DFT-r2SCAN run on Br/Si(100)-(2×1) (two Br per dimer, one on each atom), one impact of a neutral 15 eV Ar atom, incident along the normal, on a line that passes 0.93 Å from Br 2.1 Å above the top and 0.70 Å from Si at the top, slab at 0 K, at the moment of the greatest force on the projectile (remark: not checked against measurements; one trajectory, not a mean) finished: relative potential energy (reference: substrate at rest, projectile far from the surface) = 8.44 eV
DFT-r2SCAN run on adsorbate-free Pt(111), one impact of a neutral 6.8 eV Xe atom, incident at 30° from the normal, on a line that passes 0.61 Å from Pt at the top and 0.42 Å from Pt 2.3 Å below the top, slab at 0 K, at the moment of the greatest force on the projectile (remark: not checked against measurements; one trajectory, not a mean) finished: relative potential energy (reference: substrate at rest, projectile far from the surface) = 4.39 eV